Relaxed structures from a DFT study of P on Zn's site in MgZn3Se4 (P-43m)

They can include metastable forms and reference structures, such as a clean host or a free molecule. Learned potentials proposed many of the starting structures, and made any amorphous part.

A periodic cell (Mg6PSe24Zn17, charge +2, net moment 1 μB), relaxed in HSE06:
48
Lattice="-5.7376 -5.7376 5.7376 -5.7376 5.7376 5.7376 -5.7376 0 -11.4751" pbc="T T T"
Se -7.162 1.533 -7.26
Zn -8.56 -2.785 -5.792
Mg -11.434 0.01 -5.769
Mg -5.674 -0.004 -5.727
Zn -8.65 2.965 -5.687
Se -7.18 -1.458 -4.291
Se -10.003 1.469 -4.293
Se -12.929 4.252 -4.281
Se -10.028 -4.226 -4.236
Se -12.904 -1.518 -4.213
Zn -8.552 0.039 -2.951
P -11.475 -2.866 -2.876
Zn -2.866 -0.023 -2.869
Zn -11.469 2.874 -2.873
Zn -14.397 0.046 -2.792
Zn -5.739 2.858 -2.824
Se -7.18 -4.262 -1.474
Se -10.052 -1.526 -1.528
Se -4.262 -1.473 -1.467
Se -7.228 1.442 -1.461
Se -12.937 1.469 -1.456
Se -10.012 4.254 -1.464
Mg -11.511 0.013 0.027
Mg -5.737 -0.017 -0.016
Mg -0.057 -0.006 -0.021
Zn -8.603 2.855 0.017
Zn -8.557 -2.964 0.057
Se -7.216 -1.466 1.443
Se -10.023 -4.267 1.491
Se -12.94 -1.457 1.492
Se -10.002 1.435 1.451
Se -4.292 1.473 1.468
Se -7.208 4.263 1.466
Zn -5.733 -2.87 2.824
Zn -2.902 -0.04 2.76
Zn -8.608 -0.021 2.868
Zn -11.431 2.863 2.857
Zn -5.779 2.856 2.876
Zn -14.3 -0.041 2.963
Se -7.187 -4.262 4.244
Se -4.259 -1.452 4.242
Se -9.999 -1.467 4.293
Se -7.208 1.432 4.284
Se -4.292 4.278 4.281
Zn -8.654 -2.96 5.678
Zn -8.605 2.854 5.717
Mg -11.476 -0.013 5.753
Se -9.985 1.449 7.196

A periodic cell (Mg6PSe24Zn17, charge +1), relaxed in HSE06:
48
Lattice="-5.7376 -5.7376 5.7376 -5.7376 5.7376 5.7376 -5.7376 0 -11.4751" pbc="T T T"
Se -10.002 -1.478 -7.207
Se -7.215 1.454 -7.218
Zn -8.56 -2.842 -5.775
Mg -5.69 -0.013 -5.739
Zn -8.636 2.905 -5.718
Se -9.968 -4.301 -4.286
Se -7.179 -1.469 -4.289
Se -10.003 1.453 -4.283
Se -12.931 4.255 -4.277
P -11.47 -2.87 -2.88
Zn -8.556 0.018 -2.915
Zn -2.86 -0.025 -2.874
Zn -11.463 2.863 -2.879
Zn -5.722 2.855 -2.866
Se -7.182 -4.274 -1.476
Se -9.961 -1.468 -1.456
Se -4.262 -1.473 -1.469
Se -12.926 1.453 -1.477
Se -7.197 1.458 -1.475
Se -10 4.256 -1.478
Zn -8.553 -2.92 0.039
Mg -11.478 0.004 0.008
Mg -5.735 -0.013 -0.014
Zn -8.596 2.857 -0.003
Se -9.999 -4.279 1.467
Se -12.925 -1.484 1.456
Se -7.195 -1.463 1.465
Se -10 1.456 1.451
Se -4.279 1.461 1.46
Se -7.2 4.262 1.457
Zn -2.902 -0.046 2.805
Zn -5.739 -2.873 2.855
Zn -14.291 -0.047 2.907
Zn -8.604 -0.005 2.861
Zn -11.446 2.862 2.862
Zn -5.755 2.855 2.86
Se -7.198 -4.274 4.258
Se -10.011 -1.463 4.258
Se -7.201 1.451 4.273
Se -4.282 4.264 4.266
Zn -8.648 -2.915 5.686
Mg -11.468 -0.011 5.74
Mg -5.72 0.001 5.716
Zn -8.602 2.856 5.726
Mg -5.766 5.722 5.719
Se -7.249 -1.461 7.182
Se -10.007 1.465 7.197
Zn -8.648 0.027 8.635

A periodic cell (Mg6PSe24Zn17, net moment 1 μB), relaxed in HSE06 with forces of up to 0.13 eV/Å left:
48
Lattice="-5.7376 -5.7376 5.7376 -5.7376 5.7376 5.7376 -5.7376 0 -11.4751" pbc="T T T"
Se -9.999 -1.531 -7.169
Se -7.35 1.391 -7.202
Mg -5.678 0.003 -5.802
Mg -11.424 -5.704 -5.686
Zn -8.591 -2.952 -5.687
Mg -11.449 -0.049 -5.722
Zn -8.672 2.87 -5.703
Se -7.14 -1.462 -4.333
Se -10.017 -4.24 -4.218
Se -10.018 1.429 -4.25
Zn -8.485 0.021 -2.91
Zn -2.855 -0.03 -2.9
Zn -11.473 2.855 -2.859
P -11.861 -2.554 -2.543
Se -4.252 -1.474 -1.476
Se -12.921 1.437 -1.474
Se -7.132 1.5 -1.498
Se -9.969 4.264 -1.513
Se -9.773 -1.376 -1.393
Zn -8.494 -2.901 0.003
Mg -11.419 -0.034 -0.046
Mg -5.74 -0.019 -0.032
Zn -8.591 2.852 -0.035
Se -9.967 -4.28 1.421
Se -12.909 -1.489 1.411
Se -9.993 1.464 1.439
Se -7.185 4.25 1.442
Se -7.149 -1.47 1.488
Se -4.29 1.436 1.456
Zn -11.43 -2.861 2.808
Zn -2.942 -0.116 2.801
Zn -14.323 0.008 2.787
Zn -8.578 0.012 2.835
Zn -11.449 2.866 2.845
Zn -5.735 -2.887 2.89
Zn -5.746 2.851 2.868
Se -9.992 -1.458 4.22
Se -12.892 1.432 4.231
Se -7.19 -4.321 4.263
Se -7.176 1.429 4.29
Se -4.298 4.262 4.274
Zn -8.673 -2.962 5.643
Mg -11.455 -0.023 5.717
Zn -8.592 2.851 5.722
Se -7.355 -1.473 7.149
Se -10.024 1.473 7.188
Se -7.182 4.249 7.182
Zn -8.665 0.034 8.633

A periodic cell (Mg6PSe24Zn17, charge -1), relaxed in HSE06 with forces of up to 0.15 eV/Å left:
48
Lattice="-5.7376 -5.7376 5.7376 -5.7376 5.7376 5.7376 -5.7376 0 -11.4751" pbc="T T T"
Se -7.327 1.331 -7.149
Zn -8.664 2.882 -5.816
Mg -11.53 -5.657 -5.66
Zn -8.608 -2.803 -5.732
Mg -5.734 -0.003 -5.75
Se -7.188 -1.448 -4.26
Se -10.059 1.529 -4.31
Se -9.879 -4.323 -4.192
Se -4.273 1.414 -4.234
Zn -8.515 0.182 -2.975
Zn -5.719 -2.828 -2.851
Zn -11.5 2.897 -2.852
Zn -2.846 0.001 -2.807
P -10.941 -3.166 -2.318
Se -12.992 1.508 -1.473
Se -7.134 1.559 -1.475
Se -9.978 4.29 -1.492
Se -4.314 -1.411 -1.411
Se -9.707 -1.14 -1.338
Zn -9.222 -3.481 -0.641
Mg -11.464 0.089 -0.038
Zn -8.603 2.884 0
Mg -5.85 -0.013 0.09
Se -12.85 -1.542 1.327
Se -7.312 -1.52 1.439
Se -1.511 -1.433 1.497
Se -10.001 1.507 1.483
Se -4.325 1.503 1.465
Se -7.209 4.293 1.492
Zn -14.176 -0.147 2.798
Zn -8.528 0.004 2.842
Zn -11.398 -2.815 2.851
Zn -5.854 -2.757 2.888
Zn -3.001 -0.02 2.865
Zn -5.742 2.898 2.914
Se -12.88 1.382 4.212
Se -7.247 -4.223 4.332
Se -10.019 -1.389 4.26
Se -7.225 1.525 4.306
Se -4.352 -1.453 4.35
Zn -8.638 -2.753 5.786
Mg -11.457 0.02 5.798
Mg -5.865 -0.009 5.817
Zn -8.655 2.89 5.764
Se -7.262 -1.461 7.261
Se -10.085 1.557 7.258
Zn -8.64 0.021 8.527
Se -10.062 -1.365 10.042

A periodic cell (Mg6PSe24Zn17, charge -2, net moment 1 μB), relaxed in HSE06 with forces of up to 0.13 eV/Å left:
48
Lattice="-5.7376 -5.7376 5.7376 -5.7376 5.7376 5.7376 -5.7376 0 -11.4751" pbc="T T T"
Se -7.303 1.382 -7.278
Se -10.055 -1.525 -7.136
Zn -8.613 2.826 -5.885
Mg -5.811 0.028 -5.812
Mg -11.455 -5.693 -5.66
Zn -8.647 -2.983 -5.708
Se -10.094 1.541 -4.374
Se -7.207 -1.477 -4.323
Se -10.047 -4.232 -4.201
Se -12.954 -1.547 -4.227
Se -4.316 1.328 -4.171
Zn -8.449 0.286 -3.123
Zn -5.762 -2.836 -2.875
Zn -11.511 2.897 -2.87
Zn -2.876 -0.061 -2.768
P -10.876 -2.425 -1.625
Se -12.955 1.446 -1.522
Se -7.101 1.638 -1.504
Se -10.007 4.311 -1.512
Se -4.354 -1.469 -1.388
Se -9.236 -0.822 -1.145
Zn -9.136 -3.422 -0.465
Mg -11.433 -0.058 -0.161
Mg -5.925 -0.042 0.045
Zn -8.662 2.87 -0.022
Se -12.905 -1.506 1.335
Se -4.356 1.439 1.429
Se -7.287 -1.565 1.507
Se -1.522 -1.455 1.463
Se -10.065 1.472 1.463
Se -7.245 4.261 1.48
Zn -14.332 -0.034 2.681
Zn -11.387 -2.748 2.809
Zn -8.552 0.022 2.825
Zn -5.831 -2.825 2.937
Zn -2.99 -0.04 2.891
Zn -5.739 2.865 2.876
Se -12.932 1.37 4.191
Se -7.257 -4.295 4.345
Se -10.003 -1.384 4.266
Se -7.219 1.498 4.297
Zn -8.637 -2.811 5.786
Mg -5.851 -0.08 5.779
Mg -11.505 -0.001 5.774
Zn -8.662 2.845 5.775
Se -10.089 1.491 7.251
Zn -8.604 -0.051 8.501
Se -10.056 -1.421 9.991

A periodic cell (Mg6PSe24Zn17, charge -3), relaxed in HSE06:
48
Lattice="-5.7376 -5.7376 5.7376 -5.7376 5.7376 5.7376 -5.7376 0 -11.4751" pbc="T T T"
Zn -8.619 -0.018 -8.549
Se -7.164 1.437 -7.333
Se -9.96 4.232 -7.225
Se -9.923 -1.522 -7.087
Zn -8.538 -3.116 -5.76
Mg -5.829 0.006 -5.794
Zn -8.507 2.718 -5.827
Mg -11.439 5.681 -5.75
Se -7.213 -1.574 -4.351
Se -10.005 -4.365 -4.333
Se -10.007 1.401 -4.326
Zn -9.224 -0.698 -3.271
Zn -2.89 0.023 -2.87
Zn -11.432 2.824 -2.896
P -10.657 -2.004 -1.947
Se -12.853 1.359 -1.555
Se -7 1.713 -1.47
Se -10.002 4.274 -1.496
Se -4.328 -1.428 -1.443
Se -8.844 -0.709 -0.848
Zn -9.149 -3.201 -0.644
Mg -11.298 -0.193 -0.216
Mg -5.887 0.013 0.024
Zn -8.556 2.863 -0.039
Se -12.866 -1.515 1.335
Se -10.016 -4.288 1.406
Se -4.281 1.42 1.448
Se -10.033 1.501 1.455
Se -7.206 4.298 1.502
Se -7.085 -1.486 1.671
Zn -14.334 -0.092 2.675
Zn -11.352 -2.732 2.832
Zn -8.513 0.072 2.826
Zn -5.683 2.867 2.845
Zn -11.483 2.862 2.869
Zn -5.69 -2.849 3.021
Se -12.956 1.366 4.176
Se -7.23 -4.311 4.315
Se -9.946 -1.334 4.261
Se -7.192 1.553 4.288
Zn -8.638 -2.829 5.75
Mg -5.824 -0.054 5.721
Mg -11.496 0.019 5.753
Zn -8.65 2.891 5.757
Se -7.197 -1.557 7.162
Se -10.031 1.474 7.24
Se -7.21 4.247 7.21
Zn -8.541 -0.093 8.489

A periodic cell (Mg6PSe24Zn17, charge +3), relaxed in DD-RSH-CAM with forces of up to 0.11 eV/Å left:
48
Lattice="-5.7376 -5.7376 5.7376 -5.7376 5.7376 5.7376 -5.7376 0 -11.4751" pbc="T T T"
Se -7.071 1.632 -7.349
Zn -8.539 -2.705 -5.821
Mg -11.415 0.004 -5.773
Mg -5.648 0.018 -5.732
Zn -8.679 3.033 -5.654
Se -7.153 -1.434 -4.305
Se -10.007 1.472 -4.314
Se -12.916 4.239 -4.294
Se -10.141 -4.121 -4.135
Se -12.823 -1.591 -4.137
Zn -8.522 0.078 -2.996
P -11.469 -2.836 -2.873
Zn -2.87 -0.03 -2.869
Zn -11.476 2.861 -2.868
Zn -5.754 2.865 -2.79
Zn -14.433 0.081 -2.741
Se -10.139 -1.586 -1.586
Se -7.158 -4.253 -1.468
Se -4.266 -1.471 -1.461
Se -7.242 1.427 -1.443
Se -12.947 1.473 -1.421
Se -10.037 4.241 -1.442
Mg -11.54 0.01 0.043
Mg -5.738 -0.02 -0.024
Mg -0.094 0.015 -0.007
Zn -8.61 2.847 0.035
Zn -8.525 -3.023 0.107
Se -7.215 -1.459 1.422
Se -10.006 1.402 1.44
Se -10.047 -4.263 1.513
Se -12.951 -1.429 1.519
Se -4.319 1.486 1.469
Se -7.212 4.266 1.462
Zn -2.929 -0.062 2.683
Zn -5.724 -2.873 2.788
Zn -11.405 2.86 2.842
Zn -8.607 -0.034 2.868
Zn -5.81 2.861 2.895
Zn -14.287 -0.062 3.052
Se -7.168 -4.263 4.225
Se -4.265 -1.428 4.218
Se -10.002 -1.456 4.314
Se -7.205 1.398 4.3
Se -4.324 4.304 4.304
Zn -8.694 -3.024 5.625
Zn -8.603 2.846 5.7
Mg -11.479 -0.02 5.764
Se -9.973 1.429 7.178

A periodic cell (Mg6PSe24Zn17, charge +2, net moment 1 μB), relaxed in DD-RSH-CAM with forces of up to 0.15 eV/Å left:
48
Lattice="-5.7376 -5.7376 5.7376 -5.7376 5.7376 5.7376 -5.7376 0 -11.4751" pbc="T T T"
Se -7.14 1.542 -7.268
Zn -8.564 -2.789 -5.787
Mg -11.433 0.005 -5.764
Mg -5.674 0 -5.732
Zn -8.645 2.959 -5.693
Se -7.173 -1.45 -4.301
Se -10.007 1.46 -4.299
Se -12.921 4.259 -4.283
Se -10.05 -4.218 -4.228
Se -12.878 -1.528 -4.202
P -11.474 -2.87 -2.876
Zn -8.558 0.033 -2.948
Zn -2.866 -0.018 -2.869
Zn -11.468 2.87 -2.873
Zn -14.391 0.041 -2.795
Zn -5.741 2.86 -2.821
Se -7.173 -4.266 -1.47
Se -10.078 -1.536 -1.537
Se -4.268 -1.466 -1.461
Se -7.226 1.433 -1.456
Se -10.019 4.262 -1.461
Se -12.934 1.461 -1.449
Zn -8.564 -2.961 0.05
Mg -11.513 0.008 0.023
Mg -5.738 -0.016 -0.016
Mg -0.057 -0.002 -0.017
Zn -8.604 2.856 0.015
Se -7.214 -1.461 1.433
Se -10.01 1.426 1.441
Se -10.031 -4.269 1.484
Se -12.937 -1.452 1.484
Se -4.299 1.468 1.464
Se -7.202 4.269 1.461
Zn -5.731 -2.867 2.821
Zn -2.897 -0.033 2.765
Zn -8.608 -0.02 2.868
Zn -11.43 2.864 2.854
Zn -5.779 2.857 2.879
Zn -14.304 -0.033 2.958
Se -4.263 -1.446 4.249
Se -7.178 -4.264 4.251
Se -10.002 -1.462 4.303
Se -7.2 1.421 4.295
Se -4.299 4.286 4.29
Zn -8.647 -2.957 5.686
Zn -8.604 2.855 5.719
Mg -11.476 -0.012 5.752
Se -9.988 1.44 7.191

A periodic cell (Mg6PSe24Zn17, charge +1), relaxed in DD-RSH-CAM:
48
Lattice="-5.7376 -5.7376 5.7376 -5.7376 5.7376 5.7376 -5.7376 0 -11.4751" pbc="T T T"
Se -7.203 1.451 -7.214
Zn -8.562 -2.84 -5.775
Mg -5.689 -0.014 -5.737
Zn -8.634 2.906 -5.718
Se -9.979 -4.307 -4.29
Se -7.172 -1.464 -4.296
Se -10.009 1.447 -4.291
Se -12.925 4.258 -4.285
P -11.469 -2.872 -2.881
Zn -8.556 0.02 -2.917
Zn -2.86 -0.022 -2.874
Zn -11.464 2.861 -2.878
Zn -5.725 2.855 -2.862
Se -7.175 -4.279 -1.472
Se -9.973 -1.464 -1.453
Se -4.267 -1.466 -1.463
Se -12.921 1.447 -1.469
Se -7.194 1.449 -1.465
Se -10.007 4.259 -1.471
Zn -8.553 -2.921 0.038
Mg -11.48 0.004 0.01
Mg -5.733 -0.013 -0.014
Zn -8.596 2.856 -0.002
Se -10.004 1.447 1.445
Se -10.007 -4.283 1.464
Se -12.919 -1.476 1.453
Se -7.189 -1.456 1.456
Se -4.286 1.457 1.455
Se -7.194 4.269 1.451
Zn -2.9 -0.043 2.804
Zn -5.737 -2.873 2.851
Zn -14.292 -0.046 2.91
Zn -8.603 -0.005 2.861
Zn -11.443 2.862 2.861
Zn -5.757 2.856 2.862
Se -7.19 -4.279 4.262
Se -10.016 -1.456 4.268
Se -4.271 -1.47 4.27
Se -7.196 1.443 4.279
Se -4.288 4.27 4.274
Zn -8.647 -2.917 5.686
Mg -11.47 -0.01 5.739
Mg -5.72 0.001 5.715
Zn -8.603 2.856 5.724
Mg -5.768 5.721 5.717
Se -7.238 -1.457 7.18
Se -10.011 1.457 7.188
Zn -8.648 0.029 8.637

A periodic cell (Mg6PSe24Zn17, net moment 1 μB), relaxed in DD-RSH-CAM with forces of up to 0.20 eV/Å left:
48
Lattice="-5.7376 -5.7376 5.7376 -5.7376 5.7376 5.7376 -5.7376 0 -11.4751" pbc="T T T"
Se -10.002 -1.524 -7.162
Se -7.326 1.395 -7.209
Mg -5.678 0.004 -5.807
Mg -11.423 -5.701 -5.682
Zn -8.597 -2.954 -5.681
Mg -11.448 -0.053 -5.718
Zn -8.667 2.867 -5.708
Se -7.134 -1.456 -4.344
Se -10.025 1.424 -4.257
Se -10.044 -4.231 -4.208
Zn -8.491 0.019 -2.915
Zn -2.855 -0.028 -2.901
Zn -11.474 2.856 -2.858
P -11.855 -2.552 -2.54
Se -4.258 -1.469 -1.47
Se -12.917 1.432 -1.466
Se -7.129 1.491 -1.494
Se -9.973 4.271 -1.51
Se -9.796 -1.382 -1.4
Zn -8.5 -2.904 -0.002
Mg -11.42 -0.034 -0.047
Mg -5.739 -0.018 -0.031
Zn -8.592 2.85 -0.037
Se -9.976 -4.287 1.414
Se -12.905 -1.483 1.405
Se -10.001 1.459 1.433
Se -7.179 4.255 1.435
Se -7.146 -1.466 1.479
Se -4.295 1.432 1.453
Zn -11.43 -2.86 2.809
Zn -2.936 -0.11 2.803
Zn -14.329 0.016 2.783
Zn -8.579 0.015 2.834
Zn -11.452 2.868 2.845
Zn -5.734 -2.887 2.891
Zn -5.746 2.85 2.87
Se -9.993 -1.453 4.229
Se -12.888 1.424 4.235
Se -7.183 -4.328 4.269
Se -7.168 1.42 4.299
Se -4.304 4.269 4.281
Zn -8.667 -2.963 5.649
Mg -11.454 -0.023 5.717
Zn -8.591 2.85 5.722
Se -7.331 -1.48 7.155
Se -10.028 1.465 7.184
Se -7.175 4.255 7.176
Zn -8.66 0.03 8.632

A periodic cell (Mg6PSe24Zn17, charge -1), relaxed in DD-RSH-CAM with forces of up to 0.13 eV/Å left:
48
Lattice="-5.7376 -5.7376 5.7376 -5.7376 5.7376 5.7376 -5.7376 0 -11.4751" pbc="T T T"
Se -7.316 1.322 -7.156
Zn -8.657 2.885 -5.824
Mg -11.533 -5.654 -5.661
Zn -8.624 -2.799 -5.734
Mg -5.737 -0.011 -5.745
Se -7.186 -1.449 -4.267
Se -10.061 1.528 -4.319
Se -9.903 -4.318 -4.197
Se -12.987 -1.461 -4.21
Se -4.285 1.396 -4.229
Zn -8.509 0.189 -2.98
Zn -11.498 2.896 -2.852
Zn -5.72 -2.825 -2.844
Zn -2.842 0.001 -2.803
P -10.933 -3.199 -2.302
Se -12.987 1.507 -1.458
Se -7.124 1.561 -1.472
Se -9.983 4.292 -1.483
Se -4.315 -1.407 -1.405
Se -9.729 -1.134 -1.359
Zn -9.186 -3.448 -0.601
Mg -11.46 0.091 -0.036
Zn -8.6 2.882 0.001
Mg -5.853 -0.017 0.08
Se -12.848 -1.53 1.326
Se -7.311 -1.528 1.417
Se -1.503 -1.433 1.487
Se -10.01 1.512 1.48
Se -4.343 1.494 1.461
Se -7.204 4.297 1.487
Zn -14.188 -0.136 2.801
Zn -8.537 -0.001 2.828
Zn -11.392 -2.808 2.853
Zn -5.854 -2.765 2.878
Zn -3.003 -0.021 2.855
Zn -5.743 2.901 2.919
Se -12.87 1.378 4.22
Se -7.241 -4.225 4.337
Se -10.017 -1.381 4.276
Se -4.37 -1.439 4.345
Se -7.224 1.507 4.301
Zn -8.637 -2.76 5.794
Mg -11.458 0.021 5.799
Mg -5.866 -0.006 5.819
Zn -8.65 2.886 5.757
Se -10.08 1.546 7.246
Zn -8.632 0.025 8.536
Se -10.068 -1.354 10.048

A periodic cell (Mg6PSe24Zn17, charge -2, net moment 1 μB), relaxed in DD-RSH-CAM with forces of up to 0.18 eV/Å left:
48
Lattice="-5.7376 -5.7376 5.7376 -5.7376 5.7376 5.7376 -5.7376 0 -11.4751" pbc="T T T"
Se -7.311 1.366 -7.282
Zn -8.586 2.857 -5.893
Mg -5.779 0.043 -5.847
Mg -11.436 -5.684 -5.655
Zn -8.698 -2.96 -5.711
Se -7.187 -1.463 -4.373
Se -10.091 1.546 -4.405
Se -10.085 -4.202 -4.183
Se -12.908 -1.561 -4.212
Se -4.335 1.318 -4.166
Zn -8.401 0.312 -3.191
Zn -5.784 -2.835 -2.871
Zn -11.511 2.883 -2.881
Zn -2.889 -0.07 -2.774
Se -12.966 1.461 -1.497
Se -7.092 1.636 -1.51
Se -10.016 4.277 -1.505
P -10.907 -2.394 -1.416
Se -4.348 -1.494 -1.392
Se -9.282 -0.723 -1.207
Zn -8.944 -3.151 -0.247
Mg -11.484 -0.077 -0.151
Mg -5.926 -0.063 0.012
Zn -8.668 2.845 -0.019
Se -7.313 -1.627 1.442
Se -12.942 -1.482 1.4
Se -1.514 -1.47 1.427
Se -4.382 1.41 1.42
Se -10.096 1.469 1.462
Se -7.243 4.258 1.479
Zn -14.386 -0.002 2.724
Zn -11.37 -2.751 2.824
Zn -8.589 -0.022 2.789
Zn -5.83 -2.895 2.889
Zn -2.985 -0.06 2.865
Zn -5.738 2.861 2.88
Se -12.955 1.401 4.22
Se -7.242 -4.322 4.337
Se -4.361 -1.523 4.291
Se -9.981 -1.397 4.302
Se -7.218 1.438 4.257
Mg -11.523 -0.006 5.748
Zn -8.645 2.811 5.744
Zn -8.607 -2.835 5.809
Mg -5.84 -0.084 5.774
Se -10.067 1.437 7.213
Zn -8.564 -0.06 8.515
Se -10.055 -1.405 9.987

A periodic cell (Mg6PSe24Zn17, charge -3), relaxed in DD-RSH-CAM:
48
Lattice="-5.7376 -5.7376 5.7376 -5.7376 5.7376 5.7376 -5.7376 0 -11.4751" pbc="T T T"
Zn -8.615 -0.013 -8.553
Se -7.143 1.44 -7.342
Se -9.928 -1.507 -7.078
Zn -8.544 -3.115 -5.754
Mg -5.832 0.008 -5.797
Zn -8.496 2.725 -5.836
Mg -11.437 5.683 -5.743
Se -7.204 -1.563 -4.357
Se -10.026 -4.358 -4.323
Se -10.013 1.408 -4.345
Zn -9.224 -0.684 -3.28
Zn -5.748 -2.869 -2.861
Zn -2.89 0.018 -2.869
Zn -11.429 2.829 -2.895
P -10.666 -1.996 -1.936
Se -15.702 -1.496 -1.48
Se -12.847 1.357 -1.546
Se -6.995 1.7 -1.477
Se -10.007 4.282 -1.485
Se -4.333 -1.423 -1.431
Se -8.861 -0.699 -0.85
Zn -9.137 -3.197 -0.623
Mg -11.301 -0.189 -0.216
Mg -5.896 0.007 0.019
Zn -8.56 2.852 -0.044
Se -12.859 -1.502 1.33
Se -10.026 -4.302 1.407
Se -4.293 1.408 1.439
Se -10.047 1.498 1.451
Se -7.201 4.297 1.491
Se -7.084 -1.5 1.655
Zn -14.337 -0.085 2.679
Zn -11.348 -2.729 2.831
Zn -8.519 0.066 2.813
Zn -5.683 2.866 2.844
Zn -5.685 -2.856 3.022
Se -12.946 1.361 4.187
Se -7.221 -4.323 4.319
Se -9.948 -1.328 4.274
Se -7.191 1.541 4.287
Mg -5.829 -0.051 5.72
Zn -8.634 -2.837 5.752
Mg -11.496 0.017 5.755
Zn -8.652 2.886 5.757
Se -7.175 -1.564 7.161
Se -10.031 1.459 7.237
Se -7.204 4.25 7.202
Zn -8.53 -0.1 8.493

A periodic cell (Mg6PSe24Zn17, charge -2, net moment 1 μB), relaxed in HSE06 with forces of up to 0.11 eV/Å left:
48
Lattice="-5.7376 -5.7376 5.7376 -5.7376 5.7376 5.7376 -5.7376 0 -11.4751" pbc="T T T"
Se -7.316 1.378 -7.283
Zn -8.592 2.85 -5.882
Mg -5.78 0.055 -5.835
Mg -11.438 -5.694 -5.656
Zn -8.679 -2.968 -5.713
Se -7.191 -1.467 -4.359
Se -10.096 1.545 -4.404
Se -10.068 -4.206 -4.191
Se -12.926 -1.559 -4.212
Se -4.319 1.323 -4.153
Zn -8.412 0.307 -3.193
Zn -5.783 -2.849 -2.878
Zn -11.509 2.881 -2.877
Zn -2.888 -0.075 -2.768
Se -12.976 1.456 -1.521
Se -7.106 1.637 -1.512
Se -10.017 4.29 -1.508
P -10.861 -2.404 -1.419
Se -4.35 -1.501 -1.4
Se -9.261 -0.727 -1.204
Zn -8.935 -3.161 -0.228
Mg -11.485 -0.081 -0.163
Mg -5.922 -0.056 0.006
Zn -8.674 2.851 -0.02
Se -12.94 -1.483 1.394
Se -1.518 -1.477 1.443
Se -4.366 1.418 1.421
Se -7.315 -1.607 1.46
Se -10.087 1.461 1.459
Se -7.252 4.254 1.476
Zn -14.375 0 2.723
Zn -11.384 -2.758 2.818
Zn -8.593 -0.007 2.805
Zn -5.835 -2.891 2.897
Zn -2.983 -0.059 2.876
Zn -5.736 2.861 2.868
Se -12.964 1.41 4.22
Se -7.251 -4.315 4.339
Se -4.348 -1.54 4.291
Se -9.991 -1.407 4.281
Se -7.218 1.46 4.258
Mg -11.523 -0.005 5.745
Zn -8.648 2.816 5.748
Zn -8.613 -2.826 5.802
Mg -5.845 -0.091 5.766
Se -10.073 1.457 7.219
Zn -8.585 -0.062 8.505
Se -10.051 -1.423 9.982

A periodic cell (Mg6PSe24Zn17, charge -2, net moment 1 μB), relaxed in DD-RSH-CAM:
48
Lattice="-5.7376 -5.7376 5.7376 -5.7376 5.7376 5.7376 -5.7376 0 -11.4751" pbc="T T T"
Se -7.298 1.379 -7.286
Zn -8.585 2.856 -5.888
Mg -5.777 0.053 -5.84
Mg -11.435 -5.69 -5.651
Zn -8.689 -2.968 -5.71
Se -7.184 -1.467 -4.372
Se -10.103 1.543 -4.417
Se -10.092 -4.197 -4.184
Se -12.903 -1.566 -4.206
Se -4.328 1.317 -4.16
Zn -8.408 0.309 -3.204
Zn -5.787 -2.849 -2.875
Zn -11.509 2.88 -2.878
Zn -2.89 -0.076 -2.769
Se -12.974 1.454 -1.512
Se -7.1 1.632 -1.509
Se -10.02 4.291 -1.502
P -10.871 -2.393 -1.419
Se -4.355 -1.498 -1.393
Se -9.277 -0.721 -1.212
Zn -8.914 -3.131 -0.206
Mg -11.493 -0.086 -0.167
Mg -5.925 -0.058 -0.002
Zn -8.675 2.844 -0.019
Se -12.942 -1.473 1.398
Se -1.511 -1.473 1.432
Se -4.375 1.406 1.413
Se -7.309 -1.607 1.452
Se -10.104 1.454 1.452
Se -7.246 4.255 1.47
Zn -14.386 0.012 2.731
Zn -11.381 -2.752 2.819
Zn -8.602 -0.005 2.799
Zn -5.831 -2.9 2.897
Zn -2.976 -0.056 2.871
Zn -5.735 2.859 2.869
Se -12.958 1.405 4.229
Se -7.245 -4.325 4.344
Se -4.355 -1.528 4.291
Se -9.988 -1.402 4.295
Se -7.212 1.446 4.26
Mg -11.524 -0.009 5.744
Zn -8.646 2.809 5.746
Zn -8.605 -2.833 5.811
Mg -5.845 -0.095 5.769
Se -10.075 1.442 7.214
Zn -8.574 -0.068 8.508
Se -10.059 -1.413 9.988

A periodic cell (Mg6PSe24Zn17, charge -2, net moment 1 μB), relaxed in r2SCAN with forces of up to 0.15 eV/Å left:
48
Lattice="-5.7376 -5.7376 5.7376 -5.7376 5.7376 5.7376 -5.7376 0 -11.4751" pbc="T T T"
Se -7.338 1.361 -7.273
Zn -8.59 2.85 -5.878
Mg -5.779 0.049 -5.829
Mg -11.443 -5.701 -5.666
Zn -8.674 -2.963 -5.717
Se -10.086 1.545 -4.396
Se -7.195 -1.468 -4.349
Se -10.052 -4.218 -4.208
Se -12.945 -1.549 -4.22
Se -4.312 1.333 -4.154
Zn -8.401 0.315 -3.186
Zn -5.782 -2.852 -2.877
Zn -11.507 2.874 -2.876
Zn -2.891 -0.064 -2.769
Se -12.976 1.457 -1.522
Se -7.093 1.651 -1.517
Se -10.016 4.28 -1.507
P -10.862 -2.412 -1.412
Se -4.345 -1.503 -1.408
Se -9.26 -0.722 -1.218
Zn -8.939 -3.154 -0.238
Mg -11.481 -0.085 -0.162
Mg -5.914 -0.052 0.004
Zn -8.67 2.842 -0.022
Se -12.947 -1.48 1.401
Se -1.518 -1.487 1.445
Se -4.362 1.42 1.433
Se -7.312 -1.604 1.464
Se -10.081 1.463 1.467
Se -7.261 4.253 1.481
Zn -14.38 -0.003 2.731
Zn -11.377 -2.748 2.81
Zn -8.594 -0.016 2.812
Zn -5.836 -2.886 2.894
Zn -2.985 -0.075 2.871
Zn -5.741 2.862 2.868
Se -12.968 1.416 4.217
Se -7.254 -4.306 4.334
Se -4.349 -1.544 4.289
Se -9.992 -1.411 4.282
Se -7.225 1.465 4.255
Mg -11.526 -0.004 5.746
Zn -8.652 2.818 5.748
Zn -8.62 -2.83 5.803
Mg -5.843 -0.084 5.763
Se -10.072 1.463 7.222
Zn -8.589 -0.057 8.507
Se -10.045 -1.432 9.977
